Calculated properties

When gallium sulfide (Ga2S5) (C2/m) is calculated with HSE06+D3(BJ), the volume is 20.3 Å³/atom.